Computed values

When AlFeNaH₆ in P312, No. 149 (+0.75% biaxial strain in the (0001) plane) is calculated with WC, the me* is 1.13 mₑ. We ran optB86b-vdW on Ba2OTe in P4/nmm (-3% biaxial strain in the (001) plane) and found that its hole conductivity effective mass (directional harmonic mean) is 0.459 mₑ, its median optical excitation energy is 5.388 eV, its strain-induced change in total energy is 20.51 meV atom⁻¹ and its average in-plane stress (tensile positive) is -3.573 GPa. We ran PBEsol+D3(BJ) on Al₂Ga₂NAs₃ in P3m1, No. 156 (remark: doubtful: it includes the strain energy of another functional's geometry) and found that its ΔHf is -0.3 eV/atom. We ran r²SCAN on HgCdSeTe in P-4m2 and found that its atomic volume is 32 Å³ per atom.